With DFT-r2SCAN, we obtain for Er3Si5(11-21)/Si(001) interface with C substituted for Si (1.69×10¹⁴ cm⁻²) (remark: another sort of site lies lower; a nearly equal site gives another shift; an idealized interface; this method failed its lab check) a segregation energy (from the interior of Si) of -0.53 eV, a segregation energy (from the interior of Er3Si5) of -0.79 eV, a partition energy (inside Er3Si5 less inside Si) of 0.26 eV and a shift of the electron barrier (doped less clean) of -0.09 eV.